DFT results

Task: estimate the r²SCAN+rVV10 with HSE06 band edges result for the Cl<sub>O</sub> defect in orthorhombic NbOF<sub>3</sub> (Cmcm) (in the growth limit that most favours this defect) (remark: further charges may be stable).
Answer: energy of defect formation with the Fermi level at the gap centre -0.30 eV

Task: estimate the r²SCAN+rVV10 result for trigonal AuInSb (P3m1).
Answer: EFG V<sub>zz</sub> (Au) 1.06 ×10²¹ V/m², electric field gradient asymmetry η at the gold nucleus 0.00, Au quadrupolar coupling magnitude 14.1 MHz and maximum gold nuclear quadrupole resonance (NQR) frequency 7.04 MHz

Task: estimate the r²SCAN with HSE06 band edges result for the Ba<sub>i</sub> defect in tetragonal perovskite BaTiO<sub>3</sub> (in the growth limit that most favours this defect) (remark: By its imaginary polar vibration the perfect crystal would distort at 0 K, and these numbers are for the undistorted form).
Answer: E<sub>f</sub>(q = +2, E<sub>F</sub> = E<sub>VBM</sub>) 2.15 eV, E<sub>f</sub>(q = +1, E<sub>F</sub> = E<sub>VBM</sub>) 5.46 eV and E<sub>f</sub>(q = 0, E<sub>F</sub> = E<sub>VBM</sub>) 8.77 eV

Q: What does r²SCAN with HSE06 band edges give for the Mn<sub>Zn</sub> defect in orthorhombic ZnInGaO<sub>4</sub> (Cmcm) (in the growth limit that most favours this defect)?
A: The energy of defect formation with the Fermi level at the gap centre is -0.01 eV.

Q: What does HSE06 + spin-orbit coupling give for rhombohedral Li<sub>2</sub>BaCd<sub>2</sub>Ge<sub>2</sub> (R-3m)?
A: The a-axis Seebeck coefficient α<sub>a</sub> (undoped, T = 300 K) is -6 uV/K, the a-axis Seebeck coefficient α<sub>a</sub> (undoped, T = 600 K) is -5 uV/K and the a-axis Seebeck coefficient α<sub>a</sub> (undoped, T = 900 K) is 1 uV/K.

Q: What does r²SCAN+rVV10 give for Cl6 I1 Os1 (C2/m)?
A: The EFG V<sub>zz</sub> (Os) is 27.1 ×10²¹ V/m², the electric field gradient asymmetry η at the osmium nucleus is 0.02, the Os quadrupolar coupling magnitude is 564 MHz and the maximum osmium nuclear quadrupole resonance (NQR) frequency is 282 MHz.

Q: What does r²SCAN give for the Co<sub>Ti</sub> defect in amorphous Ti<sub>33.33</sub>O<sub>66.67</sub> (averaged over sites, E<sub>F</sub> = E<sub>VBM</sub>, chemical potentials from fcc Co and ω-phase Ti) (remark: the same calculation in HSE06 failed its lab check; a learned potential made the glass)?
A: The ΔH<sub>f</sub> of the defect, charge state -1 is 8.55 eV, the ΔH<sub>f</sub> of the defect, charge state -2 is 10.48 eV and the ΔH<sub>f</sub> of the defect, charge state -3 is 13.58 eV.

Q: What does r²SCAN + spin-orbit coupling give for trigonal BiAlIrO<sub>6</sub> (P-31c)?
A: The m<sub>L</sub>(Ir) with the spin axis along [0.20 0 1] is -0.016 μB, the m<sub>L</sub>(O) with the spin axis along [0.20 0 1] is 0.012 μB, the m<sub>L</sub>(Ir) with the spin axis along [1 0 −0.05] is 0.011 μB and the m<sub>L</sub>(O) with the spin axis along [1 0 −0.05] is 0.009 μB.

Q: What does r²SCAN+rVV10 with HSE06 band edges give for 1L-MoTe<sub>2</sub> in contact with IrTe<sub>2</sub> (remark: this method failed a lab check: a barrier's change between two contacts, against spectra)?
A: The barrier height Φ<sub>Bn</sub> is 0.837 eV and the barrier height Φ<sub>Bp</sub> is 0.539 eV.

Task: estimate the r²SCAN+rVV10 result for orthorhombic RbPbPS<sub>4</sub> (P2<sub>1</sub>2<sub>1</sub>2<sub>1</sub>) (at T = 300 K).
Answer: a-axis κ<sub>ph</sub> within one 100 nm crystallite 0.33 W/(m·K), b-axis lattice thermal conductivity of a single 100 nm grain 0.56 W/(m·K) and single-grain lattice thermal conductivity κ<sub>l</sub> (c axis, 100 nm grain) 0.24 W/(m·K)

Q: What does r²SCAN give for orthorhombic Fe<sub>2</sub>Pt<sub>5</sub>Ge (Pbam)?
A: The electric field gradient asymmetry η at the iron nucleus is 0.04.

Q: What does r²SCAN give for monoclinic Sr<sub>3</sub>Co<sub>2</sub>TaO<sub>9</sub> (C2)?
A: The asymptotic Curie temperature is 220 K.